First-principles data

trigonal BiTiSbO6 [P-31c, #163], (10-10)-oriented surface, terminated by a half layer of Bi2O4, with TiSb beneath by r2SCAN => displacement of surface bismuth atoms away from the middle of the slab -0.14 Å
alpha-Hf2O(PO4)2, (001)-oriented surface, HfO3-terminated, with OP beneath by r2SCAN => displacement of surface hafnium atoms away from the middle of the slab -0.32 Å
trigonal Hf2N2S [P-3m1, #164], (0001)-oriented surface, terminated by a half layer of S, with Hf beneath by r2SCAN => displacement of surface sulfur atoms away from the middle of the slab -0.19 Å
orthorhombic BaCuO2 [Cmcm, #63], (110)-oriented surface, Ba-terminated, with O beneath by r2SCAN => displacement of surface barium atoms away from the middle of the slab -0.19 Å